Calculated properties

monoclinic Zr3GeO8 [C2/m] was studied in PBEsol, where its polycrystalline transverse sound velocity equals 4.233 km/s and its Debye temperature from elastic constants equals 616.8 K. triclinic ordered AuSI0.25Br0.75 [P1] was studied in r2SCAN+D3(BJ), where its conduction-band effective mass equals 0.46 mₑ. Within PET-OMat-S (machine-learned potential), tetragonal NbNiGe [I4/mmm] (remark: without LO-TO splitting) is found to have a maximum zone-center phonon frequency (no LO-TO splitting) of 292 1/cm. Within r²SCAN, rhombohedral MgMn6Se5Te2 [R3m] (fixed MgZn6Se5Te2 cell) is found to have an average nearest-neighbor distance ⟨dNN⟩ of 2.515 Å and an average Mn-site bond length (4 nearest neighbors) of 2.522 Å.